bridgmanite (magnesium metasilicate) (Pnma), compare: structure / RPBE against the same structure relaxed again / RPBE energy relative to the lower-energy structure reported for its trial: 259 meV atom⁻¹
willemite-II silicon nitride, compare: structure / RPBE against the same structure relaxed again / RPBE energy relative to the lower-energy structure reported for its trial: 110 meV atom⁻¹
BaRh2Si2 (I4/mmm), compare: structure / RPBE against the same structure relaxed again / RPBE energy relative to the lower-energy structure reported for its trial: 21 meV atom⁻¹